Computed values

Calculations on the (110) surface plane of Mg2RuO4 in P4122 (terminated by a half layer of Mg, with Mg2Ru2O6 beneath) with r2SCAN yield a moment within spheres of topmost atoms (Ru) of 1.06 μB.
Calculations on the (100) surface plane of MnCo3Ga4 in P4/mmm (terminated by a half layer of Ga, with MnCo3 beneath) with r2SCAN yield a moment within spheres of topmost atoms (Mn) of 3.77 μB and a moment within spheres of topmost atoms (Co) of 1.12 μB.
With r2SCAN, we obtain for the (10-14) surface of NiPt2Ag in R-3m (ending in NiPt2Ag over NiPt2Ag) a moment within spheres of topmost atoms (Ni) of 1.19 μB.
Calculations on the (101) surface plane of C16 Zr2Fe (Zr-terminated, with Fe beneath) with r2SCAN yield a moment within spheres of topmost atoms (Fe) of 2.41 μB.
Calculations on the (110) surface plane of ZrMn4Al8 in I4/mmm (terminated by a half layer of Mn, with 2 Al beneath) with r2SCAN yield a moment within spheres of topmost atoms (Mn) of 3.82 μB and a moment within spheres of topmost atoms (Zr) of 0.25 μB.
With r2SCAN, we obtain for the (10-10) surface plane of NiCoAsO6 in P-31c (terminated by AsO2 (out of CoAsO4), with CoO2 (out of CoAsO4) and Ni2O4 beneath) a moment within spheres of topmost atoms (Co) of 0.38 μB and a moment within spheres of topmost atoms (Ni) of 1.69 μB.
With r2SCAN+U, we obtain for the (001) surface of ZnMn2F6 in P42/mnm (ending in half a plane of ZnF2 over MnF2) a moment within spheres of topmost atoms (Mn) of 4.06 μB.
With r2SCAN, we obtain for the (010) surface plane of CoPd5 in Cmmm (terminated by 2 Pd, with CoPd beneath) a moment within spheres of topmost atoms (Pd) of 0.25 μB and a moment within spheres of topmost atoms (Co) of 2.36 μB.
With r2SCAN, we obtain for the (114) surface plane of ZrAl3-type MnPd3 (MnPd3-terminated, with MnPd3 beneath) a moment within spheres of topmost atoms (Mn) of 4.30 μB.
Calculations on the (10-10) surface of La3FeAl3Ge2 in P-62m (ending in La over Ge) with r2SCAN yield a moment within spheres of topmost atoms (Fe) of 2.43 μB.
Calculations on the (0001) surface plane of FeWN2 in P63/mmc (terminated by a half layer of Fe, with N beneath) with r2SCAN yield a moment within spheres of topmost atoms (Fe) of 3.12 μB.
Calculations on the (10-1) surface plane of K2Co(CO3)2·4H2O in P21/c (terminated by 2 H, with a half layer of O4H4, O and KC beneath) with r2SCAN+U+rVV10 yield a moment within spheres of topmost atoms (Co) of 2.62 μB.
Calculations on the (110) surface plane of Cr3Ga in Pm-3n (terminated by a half layer of Ga, with 2 Cr beneath) with r2SCAN yield a moment within spheres of topmost atoms (Cr) of 3.46 μB.
Calculations on the (001) surface plane of Sr2Mn(PO4)(P2O7) in P21/c (terminated by a half layer of O, with a half layer of O and P beneath) with r2SCAN+U yield a moment within spheres of topmost atoms (Mn) of 3.38 μB.
With r2SCAN+U, we obtain for the (10-1) surface of Na4CoO4 in P-1 (ending in Na over NaO) a moment within spheres of topmost atoms (O) of 0.41 μB and a moment within spheres of topmost atoms (Co) of 2.97 μB.
With r2SCAN+U, we obtain for the (112) surface of orthorhombic CrVO4 in Cmcm (ending in 2 O over O) a moment within spheres of topmost atoms (Cr) of 2.34 μB.
Calculations on the (10-1) surface plane of BiIrO4 in P21/c (Bi-terminated, with IrO beneath) with r2SCAN yield a moment within spheres of topmost atoms (Ir) of 0.00 μB.
Calculations on the (110) surface plane of modified-fluorite RuO2 (O-terminated, with Ru2O2 beneath) with r2SCAN yield a moment within spheres of topmost atoms (Ru) of 0.56 μB.
Calculations on the (10-12) surface of EuCuAs in P63/mmc (ending in CuAs over 2 Eu) with r2SCAN yield a moment within spheres of topmost atoms (Eu) of 6.84 μB.
Calculations on the (11-20) surface of NiTiO3 in R3c (ending in O over O and O) with r2SCAN+U yield a moment within spheres of topmost atoms (Ni) of 1.64 μB.
Calculations on the (311) surface plane of Ni2GeO4 in Fd-3m (terminated by a half layer of Ni, with 4 O beneath) with r2SCAN+U yield a moment within spheres of topmost atoms (Ni) of 1.53 μB.
Calculations on the (010) surface of WO(PO4) in Pna21 (ending in O2P over O) with r2SCAN+U yield a moment within spheres of topmost atoms (W) of 0.00 μB.
With r2SCAN+U, we obtain for the (10-12) surface of YCrSeO6 in P-31c (ending in O over 2 O, O, CrSe and 2 O) a moment within spheres of topmost atoms (Cr) of 2.24 μB.
Calculations on the (10-10) surface plane of YbCuSi in P63/mmc (terminated by a half layer of Yb, with CuSi beneath) with r2SCAN yield a moment within spheres of topmost atoms (Yb) of 0.02 μB.
With r2SCAN, we obtain for the (10-1) surface plane of MgVN2 in P2/c (MgVN2-terminated, with MgVN2 beneath) a moment within spheres of topmost atoms (V) of 0.15 μB.
Calculations on the (10-1) surface plane of Cs2RbFe(CN)6 in P21/c (N-terminated, with C, N and N beneath) with r2SCAN yield a moment within spheres of topmost atoms (Fe) of 0.87 μB.
With r2SCAN, we obtain for the (10-10) surface plane of CeMgGa in P-62m (Ce-terminated, with Ga beneath) a moment within spheres of topmost atoms (Ce) of 1.18 μB.
Calculations on the (001) surface plane of Ruddlesden–Popper Sr3Ru2O7 in I4/mmm (O-terminated, with Sr beneath) with r2SCAN yield a moment within spheres of topmost atoms (Ru) of 1.16 μB.
With r2SCAN, we obtain for the (310) surface plane of Ti5Te4 in I4/m (Te-terminated, with Ti, Te and Ti beneath) a moment within spheres of topmost atoms (Ti) of 1.31 μB.
With r2SCAN, we obtain for the (10-1) surface plane of La4Co2Sn5 in C2/m (Sn-terminated, with La beneath) a moment within spheres of topmost atoms (Co) of 1.79 μB.
Calculations on the (100) surface of V3O7 in C2/c (ending in O over O and VO) with r2SCAN+U yield a moment within spheres of topmost atoms (V) of 0.70 μB.
With r2SCAN+U, we obtain for the (100) surface of K2Ni(H2P2O7)2·2H2O in P-1 (ending in H (out of HO) over O (out of HO) and K) a moment within spheres of topmost atoms (Ni) of 1.74 μB.